Simulation summary

compound	symmetry	functional	volume [Å³/atom]
rhombohedral Sc3V2Ni15	R-3m	GGA-PBE	12.1